First-principles data

formula  symmetry  case  functional  result  expt.
monoclinic Ag2HgSiSe3S  Cm  -  HSE06+D3  V/N 23.8 Å3/atom  -
rhombohedral LiHfZrIr2CuSn2  R3m  temperature: 600, bands: hse06, carriers: holes, doping: 19  r2SCAN's bands fitted to HSE06's (with spin-orbit coupling)  band gap used in the calculation (HSE06 with spin-orbit coupling) 1.07 eV  -
orthorhombic KNa5V2O2S6  Pna2_1  temperature: 300  Boltzmann equation in r2SCAN  r2SCAN Boltzmann-equation mean phonon linewidth relative to frequency at 300 K 8.83 %  -
tetragonal Li12Ca2La2Te3  P4/nmm  wavelength: 800, thickness: 10  PBEsol, from the optical spectrum  intraband plasma energy ħω_p 3.47 eV  -
InAlO3  Pnma  -  DFT (r2SCAN)  crystallographic density Dx 5.31 g/cm^3; energy above the convex hull of competing phases 19 meV/atom; atomisation energy per atom 5.46 eV atom⁻¹  -
triclinic CeBi6O12  P1  -  r2SCANh  magnetic moment per atom 0.00 μB/atom  -
rhombohedral InSe  R3m  -  HSE06+D3  heat of formation -0.60 eV atom⁻¹  formation enthalpy -118 kJ/mol (rhombohedral, 298 K)
cubic YbSe2  Pa-3  -  hybrid DFT (HSE06)  calculated Eg^dir 1.52 eV  -